{"compound": "SiI3CH2CHCH2 adsorbed on Ni/Si-terminated NiSi(010) (axes b < a < c)", "method": "rev-vdW-DF2", "remark": "this method missed its lab check", "energy of adsorption (negative = exothermic) [eV]": -2.36, "ΔE_f [CH4(g)/SiH4(g)/HI(g)/H2(g) reference] [eV]": -1.55}
{"compound": "C2H4 adsorbed on bare Si(100), with buckled dimers (p(2×2))", "system": "coverage 0.85 per nm², intact", "method": "HSE06-D3//r2SCAN+rVV10", "remark": "the same calculation in r2SCAN+rVV10 missed its lab check", "adsorption energy, defined as E(adsorbate/surface) − E(surface) − E(free adsorbate) [eV]": -2.36}
{"compound": "InMe3 adsorbed on α-quartz SiO2(0001) with 9.7 geminal silanols per nm²", "system": "coverage 0.70 × 10¹⁴ cm⁻², molecular state", "method": "HSE06-D3//r2SCAN+rVV10", "remark": "the same calculation in r2SCAN+rVV10 missed its lab check", "adsorption energy, defined as E(adsorbate/surface) − E(surface) − E(free adsorbate) [eV]": -0.73}
{"compound": "atomic O adsorbed on GaAs(100)-(2×2), ending in As dimers with one H each", "system": "coverage 0.78 per nm²", "method": "ωB97M-V//r2SCAN+rVV10", "remark": "not checked against measurements; at best metastable, as a reacted form is lower in r2SCAN+rVV10; a bond of the surface opens", "adsorption energy, defined as E(adsorbate/surface) − E(surface) − E(free adsorbate) [eV]": -4.77, "adsorption energy referenced to half a gas-phase O2 molecule [eV]": -2.10}
{"compound": "Si2H6 on Mo(110) with 5.3 preadsorbed Br atoms per nm²", "system": "supercell area of 1.12 nm²", "method": "rev-vdW-DF2", "remark": "this method missed its lab check on clean surfaces; an adsorbed state may be short-lived; only a state on top of the layer, and a chemisorbed one may have been missed; it may split as it lands", "energy of adsorption (negative = exothermic) [eV]": -0.31}
{"compound": "MeSO3H adsorbed on β-Si3N4(0001) with 6.0 NH2 and 6.0 NH per nm²", "system": "coverage 0.67 × 10¹⁴ cm⁻², molecular state", "method": "ωB97M-V//r2SCAN+rVV10", "remark": "not checked against measurements; at best metastable, as a reacted form is lower in r2SCAN+rVV10", "adsorption energy, defined as E(adsorbate/surface) − E(surface) − E(free adsorbate) [eV]": -0.55}
{"compound": "SiO/RhSi(011) (MnP-type, Si-terminated, axes b < a < c)", "method": "r2SCAN+rVV10//rev-vdW-DF2", "remark": "the same calculation in rev-vdW-DF2 missed its lab check", "energy of adsorption (negative = exothermic) [eV]": -3.37, "formation energy relative to H2O(g), SiH4(g) and H2(g) [eV]": -1.61}
{"compound": "SiMe(OMe)3 adsorbed on bare Cu(111)", "system": "coverage 1.14 × 10¹⁴ cm⁻², molecular state", "method": "vdW-DF2", "remark": "the same calculation in r2SCAN+rVV10 missed its lab check", "adsorption energy, defined as E(adsorbate/surface) − E(surface) − E(free adsorbate) [eV]": -0.57}